Calculated properties

formula	symmetry	theory	remark	energy of mixing from PtS2 and PtSe2 in the R-3m structure [meV/atom]
Pt4SeS7	Pm	r2SCAN+D3(BJ)	-	3.066
Pt2Se3S	P2/m	PET-OMAD-S (machine-learned potential)	doubtful: it includes the strain energy of another functional's geometry	5.018